DFT results

We ran r²SCAN on NaRbSe [F-43m] and found that its volume is 35.8 Å³/atom.